First-principles data

Compound	Space group	System	Method	Remark	Result
Ga3BNP3	Amm2	-	r2SCAN+rVV10	-	theoretical gap between the highest occupied and lowest unoccupied levels 0.000 eV
FePO4 (iron(III) phosphate)	P-1	neutral oxygen vacancy defect (Vac_O) (site 1 of 4), 36-atom simulation cell	DFT (PBEsol)	-	theoretical largest energy gap near the Fermi level 0.480 eV; theoretical gap between the highest occupied and lowest unoccupied levels 0.480 eV
Pd3In7	Im-3m	cadmium atom occupying an indium lattice site (Cd_In) (4-fold site), substituted fraction x = 1/28	r2SCAN-L	doubtful	DOS near EF (about ±0.4 eV) 0.263 states/eV per atom
RhZn7	Fm-3m	neutral Rh-on-Zn antisite (next to 12 Zn), 32-atom cell, Rh-rich	MACE-MPA-0 (machine-learned potential)	-	formation energy E_f -1.5 eV
CaRu2Ga3	Cmcm	-	r2SCAN+SOC	doubtful: it includes the strain energy of another functional's geometry	formation energy per atom -0.4 eV per atom
Sr4Ir2Cd3In	Cm	-	DFT (PBEsol)	-	formation energy per atom -0.3 eV per atom
SrLa2ZrO6	R3	Ti substituting for Zr, 1 in 4	TPSSh	-	theoretical largest energy gap near the Fermi level 4.713 eV; theoretical gap between the highest occupied and lowest unoccupied levels 4.713 eV
Sr8PtBi5	I-4	neutral N interstitial, 28-atom cell, from the pure elements	r2SCAN+D3(BJ)	doubtful: it includes the strain energy of another functional's geometry	formation energy E_f 0.0 eV
SrS6	C2/c	-	OFR2	-	electron band mass 1.19 mₑ
SrPtIn2	P21/m	-	DFT (r2SCAN)	-	DOS near EF (about ±0.4 eV) 0.395 states/eV per atom
V2Pd2C	R-3m	(10-11) slab, 9.8 Å thick layer	hybrid DFT (HSE06)	doubtful: it includes the strain energy of another functional's geometry	surface energy 1.9 J/m²
Hg2ZnS3	Cmc21	(010) slab, 10.5 Å thick layer	r2SCAN+D3(BJ)+SOC	-	valence band maximum below the vacuum level 5.9 eV
K2PdF3Cl	Amm2	copper atom occupying a palladium lattice site (Cu_Pd), substituted fraction x = 1/4	hybrid DFT (HSE06)	-	theoretical largest energy gap near the Fermi level 3.602 eV; theoretical gap between the highest occupied and lowest unoccupied levels 3.602 eV; total spin moment per cell 1 μ_B; maximum local spin moment 0.761 μ_B
Ge2Si2C	Cm	(010) slab, 5.4 Å thick layer	hybrid DFT (HSE06)	-	workfunction 5.2 eV
YAgSe2	P-421m	(001) slab, 12.8 Å thick layer	DFT (r2SCAN)	-	valence band maximum below the vacuum level 5.5 eV
HfTi6Sn4	R-3m	(10-11) slab, 14.3 Å thick layer	DFT (r2SCAN)	-	mean NN distance 2.774 Å; geometric slab thickness excluding atomic radii 12.81 Å; minimum atomic pair distance r_min 2.704 Å